Simulation summary

- BeBa3S4 in I-43m: HSE06 calculated band gap 3.21 eV
- Mn2NiHgSe4 in Pmn2_1: r2SCAN density 5.76 g/cm³, energy above competing phases 60 meV/atom, cohesive energy 3.28 eV/atom, states at Fermi level 0.05 per eV per atom
- CoTaTe2 in P3m1: r²SCAN+rVV10 magnetic moment 0.00 μB/atom
- AuAgBr3Cl in Cc: r²SCAN+rVV10 volume 25.7 Å³/atom